Calculated properties

Experimentally, GeS (orthorhombic, Pnma) has a formation enthalpy of -69 kJ/mol. revPBE gives GeS (P63/mmc) (remark: doubtful: it includes the strain energy of another functional's geometry) a formation energy of -0.12 eV per atom.
DFT (r2SCAN) gives Ta₂RuN₃ (#143) a formation energy of -0.72 eV per atom.